Formula & Case & Theory & Remark & Result \\
\hline
breakup of the free Sc(SH)$_2$⁻ ion into separated Sc(SH) and SH⁻ fragments & - & ωB97M-V//ωB97X-D3(BJ) & not checked against measurements; a ground state's spin is unsure; spin-contaminated & 0 K dissociation energy 2.93 eV \\
gaseous Ge(OMe)⁻ & triplet, anion of: methoxogermanium & ωB97M-V//ωB97X-D3(BJ) & the singlet is spin-contaminated, so the true gap is probably about twice this & ΔE$_{elec}$(singlet − triplet) 0.19 eV \\
surface-fluorinated ($\bar{1}$11)-oriented monoclinic HfO$_2$ (fluorine areal density 18.3 nm⁻²) & O atom (bonded to Mo) of intact adsorbed MoO2Cl2, adsorbed at an areal density of 0.76/nm² & r²SCAN ΔSCF on r²SCAN+rVV10 geometries & not checked against measurements; the surface is metastable, as it has a lower form; a bond of the surface opens & O 1s binding energy shift relative to O bonded to Mo in gas-phase MoO$_2$Cl$_2$ 0.17 eV; O 1s CLS in the initial-state approximation, relative to O bonded to Mo in isolated MoO$_2$Cl$_2$ molecules 1.38 eV; final-state effect on the O 1s core-electron binding energy shift from O bonded to Mo in gaseous MoO$_2$Cl$_2$ -1.21 eV \\
reaction CH* → C* + H* on N-terminated ε-TaN(10-11) & - & harmonic transition-state theory on r²SCAN+rVV10//rev-vdW-DF2 & the same calculation in rev-vdW-DF2 missed its lab check on barriers & log10 of the forward rate constant in s⁻¹ at 200 °C -7.5; log10 of the forward rate constant in s⁻¹ at 300 °C -3.9; log10 of the forward rate constant in s⁻¹ at 400 °C -1.3; log10(k$_{rev}$/s⁻¹) at 300 °C, per site at unit coverages 1.2 \\